Simulation summary

β-N₄Si₃ [P6₃/m], C_Si–C_Si pair, spin-polarized, total moment 1 μB at charge state -1 and 0 μB at charge state -2, not the lowest-energy structure but a metastable one at charge state -2 / DFT (r2SCAN) (remark: one charge is never the lowest (negative U)) / offset ΔQ of the potential energy curve minima for charge states -1 and -2: 1.36 amu^½ Å / maximum displacement of any atom between the q = -1 and q = -2 geometries: 0.24 Å
initially bare Cu2O(111), after adsorbing 9.7 HCl per nm², 1.24 nm² cell / r2SCAN+rVV10 (remark: a rebuilt layer, which a real surface needn't reach) / vacuum level shift relative to the unmodified surface, referenced to the electrostatic potential deep in the slab: 0.43 eV
MgF₂(110), reaction Mg* + F* + CF3COOH(g) → Mg(CF3COO)* + HF(g) at a top Mg atom (originally bonded to 5 F), 1.58 nm^2 surface supercell / RPBE//r2SCAN+rVV10 (remark: not checked against measurements) / reaction energy of the ligand uptake step: 0.11 eV
heavily cerium-doped In₂O₃ (Ia-3) with 6.25% indium-site substitution (1.9×10²¹ cm⁻³), ordered neutral dopants, site CN = 6 (O neighbors), undoped-host lattice (r2SCAN), site sym. 2, w/o SOC / HSE06 on r2SCAN geometries (remark: not checked against measurements; another form is close in energy, and other methods may prefer it; one dopant per cell can't show mixed charge states; dopant states pin the Fermi level, so the carrier count is an estimate) / free electrons per dopant: 0.16